{"formula": "monoclinic HfO2", "case": "Hf vacancy, net spin moment: 1 μB for charge -1, 0 μB for charge -2, metastable defect configuration for charge -1", "xc": "DFT-r2SCAN", "remark": "one charge is never the lowest (negative U); from an extrapolated curve; such barriers missed their lab check, and real ones can be far lower", "Marcus activation energy for electron capture by the defect in charge state -1 [eV]": 0.81}